1. Ru(0001), with a quarter layer of O in hcp hollows (2×2), surface O atom (bonded to 3 Ru, and to Si of the adsorbate; 0.1 Å above the adsorbate-free surface's top heavy atom) beside intact adsorbed SiI4, coverage 0.99 per nm²: PBEsol ΔSCF on r2SCAN+rVV10 geometries (remark: its lab check passed, but had no case like this; at best metastable, as a reacted form is lower) O 1s core-level binding energy (CLBE, Fermi-level reference, aligned to one measured peak) 531.59 eV
2. Ru2Al3 (space group I4/mmm), Br migration by the interstitial mechanism, at the highest saddle for diffusion in three dimensions, Br next to 4 Al and 2 Ru: r2SCAN meta-GGA minimum Br-Al distance 2.16 Å, minimum Br-Ru distance 2.20 Å, distance from Br to the nearest ideal Al lattice site 1.54 Å, jump length of Br 2.08 Å
3. CO2 on O-precovered Ir(211) (9.1 O/nm²), 1.09 nm² cell: rev-vdW-DF2 (remark: this method missed its lab check on clean surfaces; the layer has a lower arrangement that the search missed; the search may have missed a lower arrangement of the layer; it binds differently on the clean surface) E_ads − E_ads(clean surface), positive if weaker 0.37 eV
4. Hf0.5Zr0.5O2 (polar orthorhombic, No. 29) doped with Y and Ta on 6.25% and 6.25% of the cation sites respectively, clamped to the polar phase's (001) plane at 0% biaxial strain, in its own lowest orientation, one quasi-random Hf14Zr14Y2Ta2O64 cell: r2SCAN+rVV10 Ta effective coordination number 6.6, mean bond length around Ta 2.046 Å, O effective coordination number 3.4, mean bond length around O 2.135 Å
5. reaction Al(CH3CH(CH2)CH3)3* → Al(CH3CH(CH2)CH3)2* + CH3CH(CH2)CH3* on Al/Ni-terminated NiAl(110) precovered with 1.8 dmap per nm², 1.64 nm² cell, dmap: 1-dimethylamino-2-propoxide: optB88-vdW//rev-vdW-DF2 (remark: the same calculation in rev-vdW-DF2 missed its lab check on clean surfaces' barriers; the layer rearranges into a higher form than its reference, and a lower one may exist; the search may have missed a lower arrangement of the layer) forward activation barrier from the adsorbed reactant 0.58 eV
6. C substituting for O near the a-HfO2/a-InGa3Zn2O8 interface, 0.1 Å into the amorphous HfO2 from interface 1: r2SCAN meta-GGA (remark: one site in one model; one charge is only metastable; includes a wider rearrangement of the stack; its depth differs with its charge; the same calculation in HSE06 missed its lab check) defect level (+6/+2) above EV of a-InGa3Zn2O8 2.41 eV, defect level (+4/+3) above EV of a-InGa3Zn2O8 3.09 eV, defect level (+2/+1) above EV of a-InGa3Zn2O8 2.99 eV, defect level (+2/-2) above EV of a-InGa3Zn2O8 2.75 eV
7. B1 magnesium oxide, vacancy–Ti complex (V_{Mg}–Ti_{Mg}), charge +2, spin 1, about C2v symmetry, nucleus: O with 5 Mg at 2.04 to 2.07 Å, 3.03 Å from the atom with the most spin, mean of 2 alike: DD-PBE0 on HSE06 geometries (remark: HSE06, which gave the structure, may spread the hole too far) a_iso(¹⁷O) -6.54 MHz, anisotropic part b of the ¹⁷O hyperfine interaction (A∥ = a_iso + 2b) -6.32 MHz, ¹⁷O NQCC -0.94 MHz, Voronoi spin population of the atom 0.080 electrons
8. Ta substituting for Hf near the a-HfO2/a-InGaZn4O7 interface, 0.8 Å into the amorphous HfO2 from interface 1, at a site bonded to 5 O, Fermi level at the VBM of amorphous InGaZn4O7, against bcc Ta and hcp Hf: HISS (remark: one site in one model; includes a wider rearrangement of the stack; a hybrid's energy for a metal is a doubtful reference; not checked against measurements) ΔHf (q = +1) -2.51 eV